At the PBE+D3 level, the (100) surface of KC (space group Immm) (film thickness 9.3 Å) shows a computed smallest direct gap of 3.123 eV.